DFT results

At the MS0 level, hexagonal AlCOSc in P6₃mc shows a heat of formation of -1.89 eV/atom.
According to WC, Cs3NbSeTe3 in R3m (remark: doubtful: it includes the strain energy of another functional's geometry) has a heat of formation of -0.85 eV/atom.
According to PET-OMat-S (machine-learned potential), Mg2HgZnSe4 in P3m1 has a heat of formation of -0.83 eV/atom.
At the LAK level, K6OTe2 in Fm-3m shows a heat of formation of -1.18 eV/atom.
At the SCAN level, tetragonal CdSi₂SrZn in I4̄m2 shows a heat of formation of -0.25 eV/atom.
At the DFT (r2SCAN) level, monoclinic Ag₂In₂Se₃Te₃Zr₂ in Pm shows a heat of formation of -0.73 eV/atom.
According to r²SCAN-L, orthorhombic B₄CuTi₃ in Pmmm (remark: doubtful: it includes the strain energy of another functional's geometry) has a heat of formation of -0.80 eV/atom.
At the DFT (r2SCAN) level, monoclinic AgK₃Se₄Zn₂ in Cm shows a heat of formation of -0.96 eV/atom.
At the SOGGA level, Y3AgZn2 in P-3m1 shows a heat of formation of -0.33 eV/atom.
At the optB88-vdW level, monoclinic S₂Se₂SnTi in Pm (remark: doubtful: it includes the strain energy of another functional's geometry) shows a heat of formation of -0.82 eV/atom.
According to hybrid DFT (HSE06), rhombohedral Ag₃SSe₃Ta in R3m has a heat of formation of -0.57 eV/atom.
According to rMS-RPBEl, tetragonal AuCaGeZn₂ in I4mm has a heat of formation of -0.48 eV/atom.
According to PET-MAD-S 1.6+D3(BJ) (machine-learned potential), rhombohedral Bi2Te3 in R-3m has a heat of formation of -0.29 eV/atom. In experiments on Bi2Te3 (R-3m), the formation enthalpy is -18.75 kcal/mol (298 K, thermochemical measurement).
According to DFT-PBEsol, monoclinic O₄Rb₄Ru in C2/m has a heat of formation of -1.23 eV/atom.
According to DFT-PBEsol, D1a MoNi₄ has a heat of formation of -0.11 eV/atom.
According to DFT-PBEsol, Ga5N2P2As in Imm2 has a heat of formation of -0.26 eV/atom.